r2SCAN+DMFT at 600 K with a fixed double counting predicts that hexagonal MnNiGa (P63/mmc) has a relative change in ρ at one-tenth of the assumed scattering rate of 8 %, a paramagnetic PF (DMFT, 600 K) of 3.4 μW/(cm K²) and a paramagnetic DMFT electronic thermal conductivity at 600 K of 10.1 W m-1 K-1. r2SCAN+DMFT at 600 K gives 6H-BaRuO3 (P63/mmc) a relative change in ρ at one-tenth of the assumed scattering rate of 21 % and a paramagnetic DMFT electronic thermal conductivity at 600 K of 4.3 W m-1 K-1. r2SCAN+DMFT at 600 K with a fixed double counting predicts that Mn5Fe2 (C2/c) has a relative change in ρ at one-tenth of the assumed scattering rate of 4 %, a paramagnetic PF (DMFT, 600 K) of 0.0 μW/(cm K²) and a paramagnetic DMFT electronic thermal conductivity at 600 K of 14.0 W m-1 K-1. r2SCAN+DMFT at 600 K with a fixed double counting predicts that FeCoSi (Pnma) has a relative change in ρ at one-tenth of the assumed scattering rate of 36 % and a paramagnetic DMFT electronic thermal conductivity at 600 K of 13.2 W m-1 K-1.